First-principles data

## free-standing (-111) slab of monoclinic (P21/c) HfO2 with 5 cation layers, O → NH substitution, 4 per 44 Å² on each side
r2SCAN+rVV10 results
remark: not checked against measurements; sensitive to the arrangement of H; the k-mesh can miss a band edge
two-surface average ionization energy (IE): 4.81 eV
E_vac − E_CBM averaged over both faces: 0.96 eV
calculated bandgap energy (counting any surface states): 3.85 eV